DFT results

diamond (carbon), V(C)–N(C), charge 0, spin 1/2, about Cs symmetry, nucleus: C with 4 C at 1.53 to 1.55 Å, 2.42 Å from the atom with the most spin, mean of 2 alike, the lower in isotropic coupling's size of 2 such
functional: PBEsol on HSE06 geometries
remark: may be spin-contaminated
A_iso(¹³C): 25.9 MHz
dipolar ¹³C hyperfine coupling constant T (A∥ = a_iso + 2T): 4.00 MHz
spin-up minus spin-down electron count in the atom's Voronoi cell: 0.031 electrons

4H-SiC (P63mc), As on Si's site next to Si on C's site, 4H polytype, charge 0, spin 1/2, on the hexagonal site of C and the quasi-cubic site of Si, about Cs symmetry, nucleus: C with 3 Si at 1.87 to 1.88 Å and 1 As at 1.97 Å, 1.97 Å from the atom with the most spin, mean of 2 alike
functional: HSE
remark: this charge is never the stable one
A_iso(¹³C): 75.0 MHz
dipolar ¹³C hyperfine coupling constant T (A∥ = a_iso + 2T): 9.61 MHz
spin-up minus spin-down electron count in the atom's Voronoi cell: 0.115 electrons
PAW-sphere s spin population of the atom: 0.011 electrons
atomic p spin population ρ_p (PAW sphere): 0.053 electrons